DFT results

Compound & Space group & Method & Result \\
\hline
Zn$_2$Ge$_3$O$_8$ & No. 212 & r2SCAN & shortest Ge–O distance 1.82 angstrom; shortest Zn–O distance 1.94 angstrom \\
NbSiAs & P4/nmm & r2SCAN & smallest silicon–silicon separation d$_{min}$ 2.48 angstrom; shortest Nb–Si distance 2.67 angstrom; shortest Nb–As distance 2.69 angstrom \\